Relaxed structures from a DFT study of the In vacancy at the P core of the 30° Shockley partial in InP (F-43m)

They can include metastable forms and reference structures, such as a clean host or a free molecule. Learned potentials proposed many of the starting structures, and made any amorphous part.

The defect in the dipole's cell (In287P288, charge +1), relaxed in r2SCAN:
575
Lattice="22.3452 -20.4671 0.9988 21.172 20.4671 -0.9253 0 0 16.707" pbc="T T T"
P 13.004 9.78 -0.394
In 27.556 7.224 -0.257
P 27.519 9.786 -0.26
In 15.434 10.632 -0.269
In 29.911 10.664 -0.348
P 17.9 6.389 -0.221
P 25.149 6.375 -0.195
In 20.323 7.231 -0.189
P 20.293 9.788 -0.205
In 22.707 10.64 -0.203
P 15.466 13.192 -0.246
P 22.713 13.201 -0.165
In 17.891 14.045 -0.171
In 25.118 14.063 -0.202
In 25.224 3.818 -0.135
P 17.968 16.602 -0.078
P 25.163 16.631 -0.131
In 20.392 17.471 -0.06
P 13.329 -0.45 0.049
In 22.939 0.411 0.019
In 13.52 -3.014 0.215
In 27.997 -2.986 0.234
P 30.531 -7.245 0.397
P 32.975 -3.747 0.369
In 11.143 -6.456 0.47
In 32.948 -6.326 0.488
P 11.13 -3.867 0.451
P 8.728 -7.247 0.609
In 6.376 -2.938 0.72
In 35.415 -2.926 0.85
In 4.18 0.514 0.898
P 6.628 -0.342 1.021
P 42.983 -0.44 1.098
In 40.583 0.424 1.17
P 35.622 -0.394 1.282
P 4.448 3.028 1.277
In 6.909 3.785 1.461
In 35.929 3.89 1.518
P 6.951 6.347 1.471
P 35.97 6.445 1.554
In 9.375 7.201 1.645
P 33.525 3.128 1.689
In 31.148 7.294 1.698
P 31.129 9.847 1.72
In 11.799 10.676 1.675
P 11.941 2.996 1.813
P 14.261 6.409 1.783
P 28.766 6.389 1.824
P 16.663 9.801 1.829
In 26.312 10.632 1.834
P 9.666 -0.301 1.869
In 28.83 3.825 1.887
In 14.354 3.866 1.882
P 21.528 6.374 1.905
In 16.688 7.248 1.86
In 23.941 7.223 1.892
P 23.906 9.781 1.882
In 19.085 10.644 1.882
P 19.099 13.201 1.919
P 26.3 13.193 1.872
In 21.513 14.057 1.932
P 31.266 -0.456 1.977
P 19.181 2.976 1.955
P 26.431 2.966 1.956
In 21.601 3.818 1.968
P 21.581 16.616 2.023
In 23.989 17.494 1.985
P 16.884 -0.424 2.132
P 24.173 -0.45 2.102
In 19.31 0.426 2.102
In 26.576 0.411 2.068
In 12.093 0.483 2.094
P 19.541 -17.483 2.303
In 21.95 -16.625 2.264
P 22.014 -14.067 2.347
P 19.584 -7.239 2.344
In 21.999 -6.399 2.336
P 14.664 -3.817 2.345
P 21.928 -3.843 2.252
In 17.076 -2.979 2.262
In 24.345 -3.002 2.266
In 33.51 0.66 2.332
In 17.203 -13.194 2.398
In 24.428 -13.217 2.361
P 24.451 -10.659 2.382
P 17.204 -10.637 2.418
In 19.614 -9.797 2.375
In 26.877 -9.83 2.431
P 26.863 -7.268 2.389
In 14.744 -6.382 2.413
P 29.234 -3.847 2.355
In 31.653 -2.954 2.393
In 9.813 -2.897 2.434
In 12.362 -9.781 2.542
In 29.281 -6.404 2.464
P 31.735 -10.694 2.576
P 12.335 -7.211 2.568
P 34.165 -7.218 2.604
In 7.521 -6.419 2.712
In 36.599 -6.395 2.83
P 7.503 -3.855 2.781
P 36.66 -3.836 2.92
In 39.107 -3.005 3.016
P 3.083 -0.414 3.039
In 0.653 0.427 3.134
P 39.378 -0.457 3.236
In 36.985 0.377 3.349
In 7.7 0.526 3.27
P 8.117 3.014 3.597
P 37.104 2.963 3.57
In 34.772 7.283 3.653
In 10.594 3.764 3.835
In 32.383 3.988 3.803
P 10.592 6.336 3.768
P 32.347 6.52 3.788
P 13.013 9.8 3.784
In 29.922 10.662 3.821
In 13.011 7.233 3.855
In 27.558 7.235 3.913
P 27.524 9.794 3.912
In 15.439 10.649 3.909
P 15.459 13.209 3.932
P 15.544 2.981 3.993
P 30.039 2.966 3.961
In 17.972 3.825 4.038
In 25.221 3.817 4.036
P 17.895 6.379 3.958
P 25.154 6.376 3.977
In 20.316 7.224 3.99
P 20.287 9.78 3.971
In 22.7 10.63 3.974
P 22.704 13.189 4.013
In 25.108 14.044 3.978
In 17.885 14.05 4.01
In 30.125 0.385 4.104
P 22.816 2.963 4.062
P 17.949 16.607 4.111
P 25.146 16.606 4.062
In 20.369 17.474 4.121
P 27.734 -0.458 4.192
P 20.558 -0.441 4.174
In 15.62 0.433 4.196
In 22.963 0.41 4.174
P 18.3 -3.838 4.341
In 20.71 -2.993 4.326
P 13.165 -0.415 4.276
P 23.15 -17.48 4.351
In 18.325 -16.63 4.399
In 25.559 -16.607 4.374
In 20.804 -13.214 4.439
P 23.213 -7.252 4.433
In 18.375 -6.394 4.429
P 25.567 -3.86 4.373
In 13.435 -2.963 4.422
In 27.986 -3.001 4.418
P 18.395 -14.066 4.473
P 25.639 -14.054 4.458
In 28.066 -13.223 4.542
P 20.819 -10.653 4.462
P 28.101 -10.66 4.538
In 16 -9.793 4.509
In 23.235 -9.809 4.467
P 15.966 -7.236 4.482
In 25.636 -6.417 4.466
P 32.991 -3.728 4.543
P 13.594 -10.633 4.593
In 30.524 -9.797 4.643
P 30.536 -7.226 4.573
In 11.084 -6.306 4.628
P 10.999 -3.696 4.592
In 32.955 -6.31 4.663
P 8.724 -7.246 4.781
In 6.377 -3.026 4.94
In 35.458 -2.965 5.019
In 33.596 0.656 5.131
In 4.196 0.456 5.201
P 6.582 -0.478 5.252
P 42.92 -0.435 5.269
In 40.518 0.427 5.36
P 35.844 -0.466 5.482
P 4.428 3.003 5.467
In 6.844 3.888 5.632
In 35.956 3.899 5.674
P 6.926 6.429 5.666
P 35.979 6.452 5.729
In 9.366 7.231 5.824
P 33.569 3.109 5.861
In 31.14 7.294 5.894
P 31.126 9.84 5.898
In 11.8 10.688 5.851
P 11.852 2.903 5.965
In 14.284 3.812 6.05
In 28.817 3.826 6.027
P 14.238 6.371 5.96
P 28.758 6.387 5.995
In 16.667 7.225 6.034
P 16.651 9.782 6.003
In 26.308 10.613 6.011
P 19.201 2.974 6.132
P 26.42 2.963 6.128
In 21.614 3.818 6.146
P 21.531 6.372 6.081
In 23.943 7.216 6.066
P 23.901 9.771 6.058
In 19.073 10.628 6.058
P 19.088 13.185 6.093
P 26.291 13.168 6.051
In 21.5 14.042 6.108
P 16.953 -0.435 6.228
P 31.471 -0.381 6.18
In 19.355 0.423 6.242
P 21.552 16.599 6.197
In 23.954 17.473 6.168
P 24.146 -0.459 6.284
In 26.538 0.407 6.264
In 21.931 -16.62 6.444
P 21.921 -3.847 6.428
In 17.087 -2.986 6.415
In 24.34 -3.01 6.446
P 19.522 -17.48 6.48
P 22.009 -14.061 6.525
In 24.423 -13.205 6.548
P 19.583 -7.241 6.522
In 21.998 -6.403 6.516
P 14.69 -3.851 6.468
P 29.261 -3.82 6.53
In 12.073 0.399 6.501
In 17.212 -13.189 6.572
P 17.204 -10.633 6.594
P 24.453 -10.648 6.563
In 19.617 -9.798 6.554
In 26.877 -9.811 6.622
P 12.343 -7.257 6.642
P 26.872 -7.249 6.571
In 14.747 -6.408 6.567
In 29.294 -6.382 6.643
In 31.683 -2.906 6.57
In 12.367 -9.813 6.675
P 31.733 -10.669 6.756
P 34.164 -7.209 6.782
In 7.517 -6.467 6.899
In 9.906 -3.081 6.857
In 36.597 -6.393 7.02
P 7.524 -3.924 6.992
P 36.647 -3.837 7.127
In 39.085 -2.985 7.204
P 2.95 -0.434 7.235
In 0.569 0.438 7.306
In 7.653 0.476 7.369
P 39.325 -0.434 7.454
In 36.929 0.459 7.601
P 9.913 -0.623 7.725
P 8.085 2.981 7.696
P 37.104 3.017 7.761
In 34.761 7.279 7.83
P 10.58 6.335 7.933
In 10.558 3.763 7.973
In 32.366 3.901 7.952
P 32.352 6.458 7.957
In 13.001 7.23 8.023
P 13.008 9.797 7.958
In 29.907 10.624 8.001
P 15.567 2.982 8.147
P 29.999 2.997 8.127
P 17.901 6.39 8.132
In 27.551 7.209 8.094
P 20.284 9.78 8.149
P 27.512 9.765 8.09
In 15.436 10.638 8.084
In 22.697 10.623 8.149
P 15.463 13.196 8.108
In 25.095 14.025 8.149
In 30.175 0.447 8.21
P 22.819 2.959 8.244
In 17.983 3.841 8.2
In 25.225 3.811 8.217
P 25.145 6.366 8.156
In 20.322 7.227 8.163
P 22.692 13.178 8.19
In 17.885 14.045 8.184
P 25.115 16.577 8.235
P 27.779 -0.443 8.341
In 15.857 0.448 8.336
P 17.95 16.601 8.278
In 20.368 17.469 8.302
P 13.522 -0.487 8.403
P 20.544 -0.44 8.358
In 22.951 0.405 8.361
P 23.128 -17.475 8.53
P 18.293 -3.839 8.514
In 20.704 -2.992 8.502
In 18.337 -16.618 8.588
In 25.545 -16.612 8.556
P 25.633 -14.057 8.641
In 20.809 -13.211 8.624
P 20.823 -10.65 8.642
P 23.217 -7.25 8.614
In 18.366 -6.397 8.604
P 25.577 -3.857 8.552
In 13.539 -3.039 8.587
In 27.996 -2.988 8.589
P 18.398 -14.055 8.654
P 28.095 -10.651 8.734
In 15.986 -9.801 8.686
In 23.241 -9.809 8.654
P 15.955 -7.241 8.657
In 25.642 -6.417 8.654
P 32.977 -3.737 8.724
In 28.053 -13.209 8.754
P 13.572 -10.627 8.77
In 30.52 -9.794 8.827
P 30.531 -7.224 8.756
In 11.165 -6.575 8.79
In 32.951 -6.315 8.843
P 11.221 -4.059 8.767
P 8.736 -7.303 8.958
In 6.329 -3.026 9.078
In 35.418 -2.92 9.204
P 6.372 -0.477 9.3
In 4.044 0.448 9.382
P 42.942 -0.443 9.48
In 40.555 0.428 9.533
P 35.628 -0.388 9.632
P 4.41 2.983 9.641
In 6.857 3.808 9.788
P 6.931 6.364 9.847
In 35.928 3.893 9.874
P 35.965 6.449 9.91
P 9.953 -0.632 9.971
P 33.523 3.13 10.043
In 9.359 7.21 9.997
In 11.794 10.679 10.027
P 11.908 2.938 10.078
P 14.252 6.391 10.125
In 31.145 7.279 10.054
P 31.129 9.828 10.078
In 14.32 3.84 10.2
In 28.829 3.818 10.241
P 28.762 6.38 10.179
In 16.678 7.237 10.209
In 23.942 7.217 10.245
P 16.655 9.79 10.182
P 23.902 9.772 10.234
In 19.076 10.634 10.236
In 26.309 10.614 10.185
P 26.301 13.168 10.218
P 31.264 -0.455 10.332
P 19.194 2.976 10.306
P 26.429 2.962 10.311
In 21.609 3.821 10.321
P 21.53 6.374 10.258
P 19.085 13.189 10.274
In 21.498 14.04 10.287
In 23.954 17.463 10.345
In 12.229 0.421 10.375
In 26.573 0.407 10.423
P 21.549 16.595 10.379
P 24.169 -0.451 10.458
P 16.991 -0.44 10.456
In 19.384 0.428 10.454
In 21.939 -16.62 10.636
P 21.924 -3.842 10.602
In 17.117 -2.994 10.611
In 24.343 -3.003 10.619
P 19.531 -17.48 10.664
P 22.012 -14.063 10.711
In 24.432 -13.224 10.742
In 19.61 -9.797 10.728
P 19.579 -7.239 10.697
In 21.995 -6.398 10.69
P 14.721 -3.863 10.69
P 29.231 -3.847 10.713
In 9.931 -3.109 10.723
In 31.651 -2.954 10.75
In 33.511 0.661 10.685
In 17.2 -13.193 10.751
P 24.451 -10.664 10.751
P 17.198 -10.635 10.77
In 26.88 -9.843 10.832
P 26.863 -7.277 10.763
In 14.766 -6.421 10.762
In 29.279 -6.405 10.828
P 31.729 -10.686 10.935
In 12.376 -9.843 10.896
P 12.37 -7.289 10.9
P 34.162 -7.217 10.959
In 7.526 -6.458 11.049
P 7.557 -3.918 11.1
In 36.595 -6.394 11.185
P 36.654 -3.836 11.276
In 7.755 0.304 11.294
In 39.099 -3.005 11.377
P 2.967 -0.456 11.484
In 0.589 0.429 11.535
P 39.368 -0.457 11.605
In 36.978 0.377 11.711
P 8.159 2.829 11.819
P 37.098 2.964 11.928
In 34.771 7.28 12.02
In 10.573 3.733 12.081
P 10.588 6.308 12.102
P 32.345 6.518 12.149
P 13.006 9.79 12.134
In 32.381 3.987 12.16
In 13.001 7.222 12.188
In 29.921 10.65 12.178
P 15.543 2.981 12.325
P 30.037 2.966 12.318
P 17.896 6.382 12.309
P 25.154 6.375 12.333
In 20.319 7.225 12.341
In 27.559 7.23 12.269
P 20.288 9.78 12.325
P 27.522 9.788 12.267
In 15.432 10.642 12.26
In 22.701 10.629 12.325
P 15.454 13.203 12.286
In 25.114 14.046 12.311
P 22.818 2.965 12.419
In 17.975 3.831 12.379
In 25.222 3.817 12.392
P 22.709 13.186 12.361
In 17.879 14.044 12.366
P 25.177 16.597 12.392
P 13.349 -0.477 12.512
P 27.73 -0.457 12.55
In 15.775 0.44 12.5
In 22.973 0.412 12.54
In 30.121 0.384 12.459
P 17.942 16.601 12.469
In 20.363 17.464 12.481
P 20.57 -0.438 12.555
P 23.148 -17.482 12.717
P 25.562 -3.857 12.731
P 18.316 -3.84 12.707
In 20.724 -2.99 12.686
In 18.318 -16.628 12.76
In 25.581 -16.647 12.752
P 18.388 -14.063 12.83
P 25.647 -14.089 12.835
In 20.796 -13.212 12.799
P 20.811 -10.65 12.819
In 23.228 -9.807 12.827
P 15.971 -7.245 12.85
P 23.207 -7.248 12.79
In 18.379 -6.398 12.79
In 25.631 -6.414 12.828
In 13.53 -3.029 12.773
In 27.983 -3 12.774
P 28.111 -10.734 12.93
In 15.999 -9.802 12.87
P 30.532 -7.245 12.934
P 11.103 -3.813 12.891
P 32.986 -3.737 12.899
In 28.096 -13.322 12.976
P 13.592 -10.636 12.976
In 30.517 -9.821 13.012
In 11.129 -6.43 12.957
In 32.949 -6.322 13.021
P 8.729 -7.257 13.139
In 6.374 -2.906 13.144
In 35.452 -2.97 13.377
P 6.855 -0.47 13.538
In 4.426 0.333 13.475
In 33.593 0.653 13.486
P 42.892 -0.446 13.666
In 40.501 0.427 13.737
P 35.838 -0.471 13.842
P 4.471 2.899 13.823
In 6.956 3.507 13.989
In 35.952 3.899 14.033
P 6.986 6.154 14.066
P 35.976 6.452 14.094
P 33.566 3.106 14.217
In 9.357 7.154 14.178
In 11.787 10.658 14.205
P 11.839 2.963 14.292
P 14.239 6.393 14.306
In 31.141 7.302 14.254
P 31.126 9.852 14.262
In 28.818 3.83 14.384
In 14.318 3.851 14.389
P 21.531 6.374 14.435
P 28.76 6.393 14.353
In 16.677 7.233 14.386
In 23.944 7.219 14.421
P 16.654 9.787 14.356
P 23.903 9.776 14.412
In 19.078 10.632 14.412
In 26.31 10.615 14.365
P 19.098 13.189 14.446
P 26.282 13.174 14.4
P 31.468 -0.386 14.534
P 19.193 2.977 14.482
P 26.421 2.967 14.485
In 21.61 3.82 14.499
In 21.512 14.046 14.456
P 21.58 16.602 14.544
In 23.988 17.476 14.493
P 16.939 -0.428 14.623
In 19.353 0.427 14.621
In 26.538 0.411 14.624
In 12.524 0.582 14.608
P 24.145 -0.452 14.652
P 19.52 -17.481 14.837
In 21.933 -16.623 14.803
P 21.922 -3.842 14.792
In 17.117 -2.981 14.783
In 24.339 -3.002 14.804
P 22.004 -14.064 14.881
In 17.207 -13.188 14.931
In 24.419 -13.211 14.9
P 24.45 -10.653 14.916
In 19.612 -9.795 14.911
P 26.871 -7.263 14.925
P 19.581 -7.238 14.885
In 14.758 -6.421 14.937
In 21.995 -6.398 14.873
P 14.718 -3.856 14.855
P 29.258 -3.826 14.884
In 31.679 -2.911 14.924
P 17.201 -10.631 14.958
In 26.88 -9.827 14.979
In 29.291 -6.39 14.998
In 9.868 -3.473 15.048
P 31.727 -10.732 15.112
In 12.366 -9.796 15.06
P 12.34 -7.229 15.052
P 34.156 -7.233 15.136
In 7.498 -6.459 15.244
P 7.44 -3.88 15.276
In 36.59 -6.405 15.375
P 36.644 -3.847 15.482
P 3.055 -0.437 15.524
In 39.083 -2.993 15.562
In 0.652 0.43 15.638
P 39.314 -0.441 15.823
In 36.921 0.455 15.962
P 37.103 3.012 16.116
In 34.76 7.29 16.192
P 8.251 2.561 16.302
In 32.367 3.904 16.307
P 10.58 6.273 16.293
P 32.354 6.462 16.313
In 10.612 3.695 16.422
In 12.995 7.209 16.386
P 15.545 2.986 16.505
P 30.001 3 16.482
P 8.483 0.246 16.631
In 30.178 0.45 16.563
P 22.815 2.965 16.599
In 17.976 3.836 16.554
P 20.527 -0.435 16.736
P 27.784 -0.441 16.695
In 15.762 0.443 16.707
P 23.161 -17.481 16.874
In 18.335 -16.62 16.942
In 25.583 -16.621 16.871
P 25.578 -3.851 16.903
P 18.29 -3.831 16.891
In 20.704 -2.988 16.867
P 18.396 -14.058 17.009
P 25.645 -14.068 16.978
In 20.803 -13.21 16.975
P 20.821 -10.65 16.995
In 23.235 -9.805 16.999
P 15.954 -7.232 17.034
P 23.217 -7.247 16.964
In 18.366 -6.391 16.968
In 25.639 -6.409 16.996
In 28.088 -13.279 17.064
P 28.107 -10.706 17.067
P 13.572 -10.612 17.145
In 15.987 -9.793 17.051
In 30.521 -9.819 17.172
